{"compound": "AsIn₇Sb₆", "space_group": "I4̄m2", "system": "neutral antisite As on the In sublattice (site 2 of 4), 28-atom cell, chemical potentials of the pure elements", "method": "r²SCAN+SOC", "remark": "doubtful: it includes the strain energy of another functional's geometry", "formation energy E_f [eV]": 1.7}
{"compound": "CdO₃Zn₂", "space_group": "Pm", "system": "neutral O vacancy (site 1 of 6), 24-atom cell, chemical potentials of the pure elements", "method": "GGA-PBEsol", "formation energy E_f [eV]": 2.7}
{"compound": "C₂CsCu", "space_group": "P4₂/mmc", "system": "neutral C vacancy, 32-atom cell, chemical potentials of the pure elements", "method": "r²SCAN+D3(BJ)-ATM", "formation energy E_f [eV]": 3.8}
{"compound": "V2CdBr6", "system": "neutral V-on-Br antisite (next to 3 V) in a sheet, 27-atom cell, from the pure elements", "method": "r²SCAN", "remark": "not the ground state; doubtful", "formation energy E_f [eV]": 6.6}
{"compound": "Ba₄CuIrZn₂", "space_group": "P6̄m2", "system": "neutral Ba vacancy (next to 3 Ir and 3 Zn), 32-atom cell, chemical potentials of the pure elements", "method": "r²SCAN+SOC", "remark": "doubtful: it includes the strain energy of another functional's geometry", "formation energy E_f [eV]": 2.2}
{"compound": "MoN₄W₃", "space_group": "Pmn2₁", "system": "neutral B interstitial, 32-atom cell, chemical potentials of the pure elements", "method": "MS-B86bl", "remark": "doubtful: it includes the strain energy of another functional's geometry", "formation energy E_f [eV]": 2.3}
{"compound": "Ag4Sn3Se8", "space_group": "R-3m", "system": "neutral Sn vacancy, 30-atom cell, from the pure elements", "method": "PET-MAD-S 1.6 (machine-learned potential)", "formation energy E_f [eV]": 2.2}
{"compound": "HfMn3Pt12", "space_group": "P4/mmm", "system": "neutral Pt vacancy (site 4 of 5), 32-atom cell, from the pure elements", "method": "GGA-PBEsol", "formation energy E_f [eV]": 1.9}